Within optB88-vdW//rev-vdW-DF2, SiH2I2 adsorbed on Si-terminated Mo3Si(110) precovered with 8.9 Si per nm² (1.35 nm² cell) (remark: the same calculation in rev-vdW-DF2 missed its lab check on clean surfaces) is found to have an E_ads (negative if bound) of -0.76 eV.
Within r2SCAN, cleavage through a sheet of Sc on Ga sites in the (10-10) plane of GaN [P63mc] (wurtzite structure, 1.51 Sc per nm² or 1 per 4 primitive cells of the plane, neutral cell, cut between atomic planes 1.84 Å apart, with Ga and N outermost on both sides, with Sc on the relaxed surface after cleaving) (remark: may be a surface state) is found to have an ionisation potential of the surface with Sc (vacuum level minus highest occupied level) of 4.93 eV.
Within LAK on r2SCAN geometries, a Ga atom (neighbours O at 1.81, 1.83, 1.86 and 1.87 Å; nearest metal Zn at 3.13 Å; 6.2 Å from the defect) at an O vacancy holding one H (charge 0; as H on metal; the missing O was bonded to 2 Ga and 1 Zn; nearest metals Ga at 1.8 Å, Ga at 1.8 Å, Zn at 2.2 Å, Ga at 3.0 Å and Zn at 3.1 Å) in amorphous Ga-Zn oxide (Ga:Zn = 2:1) (remark: not checked against measurements; a learned potential made the glass; the isotropic part lacks core polarization; this form is never the stable one in HSE06) is found to have a ⁶⁹Ga Fermi-contact hyperfine constant of 42.5 MHz, a gallium-69 principal hyperfine value of least magnitude of 40.6 MHz, a ⁶⁹Ga hyperfine principal value (intermediate in magnitude) of 41.0 MHz and a largest-magnitude principal value of the ⁶⁹Ga hyperfine tensor of 45.8 MHz.
Hf diffusion by exchange with a vacancy in AuAl2 [Fm-3m] (on Al's site, paired with a vacancy of Al) was studied in PBEsol on r2SCAN geometries (remark: not checked against measurements), where its impurity–vacancy binding energy (positive if attractive) equals 0.10 eV.
SF6 adsorbed on hydroxylated monoclinic HfO2(001), with 7.6 bridging OH per nm² (coverage 0.95 per nm², intact) was studied in RPBE-D3//r2SCAN+rVV10 (remark: not checked against measurements), where its adsorption energy E_ads (negative = exothermic) equals -0.24 eV.
Dissolved Mn in ZrC [Fm-3m] (rich limits set by the pure elements or spontaneous vacancies, ignoring other compounds) was studied in RPBE on r2SCAN geometries (remark: not checked against measurements), where its equilibrium interstitial diffusion activation energy Q in the Zr-rich limit, measured from its lowest-energy site equals 3.96 eV and its equilibrium interstitial diffusion activation energy Q in the C-rich limit, measured from its lowest-energy site equals 4.83 eV.
the gas-phase proton-transfer reaction RuCl4 + N2H4 → Ru(NH2NH)Cl3 + HCl was studied in PBE0-D3(BJ)//ωB97X-D3(BJ) (remark: the same calculation in ωB97M-V missed its lab check on activation energies; the saddle lies below the separated products; a ground state's spin is unsure; spin-contaminated), where its ΔH‡(298 K) relative to separated reactants on the singlet surface equals -69.7 kJ/mol.
Within ωB97M-V//ωB97X-D3(BJ), gaseous Fe(CO)4(PF3) (name: tetracarbonyl(trifluorophosphine)iron) is found to have an energy change of the cation on relaxation from the neutral geometry of -0.93 eV.
Within r2SCAN, S at a substitutional site complexed with the O interstitial in diamond-cubic Ge (at the measured lattice, charge +1, Cs symmetry, local vibrational mode: the 3rd highest of 3) (remark: the cell may be too small) is found to have an isotopic shift of the harmonic frequency on replacing the defect's ³²S with ³⁴S of -6.9 cm^-1.
the three-step Co(acac)3/SiH4/H2 thermal ALD process for CoSi2 on Si-terminated CoSi2(111) (doses: 10 Pa for 2 s then 100 Pa for 10 s then 100 Pa for 10 s, with 5 s purges, acac: acetylacetonate) was studied in a mean-field microkinetic model on optB88-vdW//rev-vdW-DF2 (worse than guessing on published processes) (remark: this model missed its lab check; growth from the precursor alone may be false; the model has no sink for the precursor's carbon, so any that stays limits growth; no growth of CoSi2, with solid SiO2 favoured; that may be false, as this functional puts deposition too far uphill), where its net Co gain per ALD cycle at a substrate temperature of 200 °C equals 0.00 atoms/nm² and its net Si gain per ALD cycle at a substrate temperature of 200 °C equals 0.0087 atoms/nm².
the elementary step Ru(C6H6)* → C6H6* + Ru* on an Al-terminated RuAl(100) slab carrying 9.3 preadsorbed Al per nm² (1.07 nm² cell) was studied in optB88-vdW//rev-vdW-DF2 (remark: the same calculation in rev-vdW-DF2 missed its lab check on clean surfaces' barriers; only an estimate, as no saddle converged; it binds differently on the clean surface; the clean surface's value is doubtful), where its transition-state energy relative to that on the clean surface, both referenced to the gas phase equals -1.83 eV.
Within r2SCAN, Ir on Si's site at the 90° Shockley partial in Si [Fd-3m] (Burgers vector 1/6⟨112⟩, line along ⟨110⟩, glide plane (111), core structure: glide set, with the single-period reconstruction, one defect per 15.4 Å of line) (remark: this method missed its lab check) is found to have an Eb to the dislocation (Eb > 0 attractive), EF at midgap, q_core = -1, q_bulk = +1 of 1.05 eV, a binding energy to the dislocation in charge state +1 (positive = attractive) of 0.53 eV, a binding energy to the dislocation in charge state 0 (positive = attractive) of 0.94 eV and a binding energy to the dislocation in charge state -1 (positive = attractive) of 1.48 eV.